DFT (r2SCAN) gives orthorhombic BaPt$_{2}$Al$_{5}$ in Immm a N(E$_{F}$) with SOC of 0.29 per eV per atom.

DFT (r2SCAN) gives Ca4Au5In in P4/mmm a N(E$_{F}$) with SOC of 0.46 per eV per atom.

DFT (r2SCAN) predicts that La2TaIr4Ge3 in P-4m2 has a N(E$_{F}$) with SOC of 0.59 per eV per atom.

DFT (r2SCAN) gives monoclinic PdPt$_{10}$In$_{6}$ in C2/m a N(E$_{F}$) with SOC of 0.32 per eV per atom.

DFT (r2SCAN) gives hexagonal Y$_{3}$Mg$_{3}$CuAuAl in P$\bar{6}$ a N(E$_{F}$) with SOC of 0.60 per eV per atom.

DFT (r2SCAN) gives orthorhombic Sr$_{2}$CuTaS$_{5}$ in Cmc2$_{1}$ a N(E$_{F}$) with SOC of 0.09 per eV per atom.

DFT (r2SCAN) gives hexagonal YIr$_{3}$Si$_{2}$ in P6/mmm a N(E$_{F}$) with SOC of 0.31 per eV per atom and a cohesive energy E$_{c}$ including the spin-orbit interaction of 6.41 eV/atom.

DFT (r2SCAN) gives orthorhombic Sr$_{4}$Pt$_{3}$Au in Pmm2 a N(E$_{F}$) with SOC of 0.29 per eV per atom.

DFT (r2SCAN) predicts that tetragonal Sm$_{10}$Au$_{3}$As$_{8}$O$_{10}$ in I4/m has a N(E$_{F}$) with SOC of 0.05 per eV per atom.

DFT (r2SCAN) predicts that Ta6Fe5Ru in Cmmm has a N(E$_{F}$) with SOC of 0.61 per eV per atom and a cohesive energy E$_{c}$ including the spin-orbit interaction of 6.31 eV/atom.

DFT (r2SCAN) predicts that Ti5RhIr4 in P4/mmm has a N(E$_{F}$) with SOC of 0.93 per eV per atom and a cohesive energy E$_{c}$ including the spin-orbit interaction of 6.31 eV/atom.

DFT (r2SCAN) predicts that orthorhombic Y$_{2}$PtAg in Pmc2$_{1}$ has a N(E$_{F}$) with SOC of 0.59 per eV per atom.